Simulation summary

Calculations on Cu$_3$FeCmTi$_3$O$_{12}$ (R$\bar{3}$) with r2SCAN+U yield an electrons per atom (filled shells, Cu 3d) of 9.2, a band centre from the valence band top (filled shells, Cu 3d) of -3.50 eV, an electrons per atom (filled shells, Fe 3d) of 5.6, a band centre from the valence band top (filled shells, Fe 3d) of -5.80 eV, an electrons per atom (filled shells, Cm 6d) of 1.1 and a band centre from the valence band top (filled shells, Cm 6d) of -3.42 eV.
With r2SCAN+rVV10, we obtain for Cs2Er2NpS6 (C2/m) an electrons per atom (filled shells, Cs 5p) of 6.0, a band centre from the valence band top (filled shells, Cs 5p) of -8.14 eV, an electrons per atom (filled shells, Er 5d) of 1.8, an electrons per atom (filled shells, Np 6d) of 2.3, an electrons per atom (filled shells, Np 5f) of 3.9 and a band centre from the valence band top (filled shells, Np 5f) of -0.53 eV.